Within HSE06, N_O–Al_Sc in bixbyite scandia (remark: the host may rearrange around Al_Sc–N_O(+3)) is found to have a (4+/3+) level relative to the valence band maximum of 1.35 eV, a (4+/3+) level's depth below the conduction band minimum of 4.34 eV, a (3+/2+) level relative to the valence band maximum of 1.47 eV and a (3+/2+) level's depth below the conduction band minimum of 4.23 eV.

Within HSE06, Hᵢ–Se_As in GaAs (gallium arsenide) is found to have a (2+/0) level relative to the valence band maximum of 0.32 eV and a (2+/0) level's depth below the conduction band minimum of 1.02 eV.